ScV2CoH6 in Amm2; LDA; lattice constant a: 4.346 Å; b: 3.118 Å; unit cell dimension c: 10.39 Å; D_calc: 4.998 g/cm³; avg. NN distance rNN: 1.688 Å
LiV2F7 in C2/c; PBE+U; cell volume per atom: 12.1 Å³ per atom
SrO in P63/mmc, initial structure: wurtzite; TPSS; ΔE relative to the B1 phase: 65.53 meV atom⁻¹
Sc2MgHfO6 in R-3, at p = 3 GPa; PBE; calculated bandgap: 4.43 eV
ZrWTe8 in P422; PET-OMat-S (machine-learned potential); cell volume per atom: 30.4 Å³ per atom
Pt2AgZn in Pmmm; optB88-vdW; ΔEf: -0.28 eV/atom
Zr2As3PS12 in Pm; PET-MAD-S 1.6 (machine-learned potential); cell volume per atom: 26.8 Å³ per atom
Sc2Ge2Te5 in P-3m1; PBE (remark: doubtful: it includes the strain energy of another functional's geometry); ΔEf: -0.68 eV/atom
CaAg5 in P6/mmm, on the lattice of SrAg5; AM05; D(EF): 0.387 states/eV per atom
AlBNP in P-6m2, +1.5% shear strain between [1-100] and [11-20]; PBE+D3(BJ) (remark: without LO-TO splitting); top zone-centre optical mode: 1025 cm⁻¹
HfV2H4 in I41/a; r2SCAN; cell volume per atom: 8.1 Å³ per atom
ordered CdS0.5Se0.5 in P3m1; PBEsol (remark: doubtful: it includes the strain energy of another functional's geometry); ΔEf: -0.58 eV/atom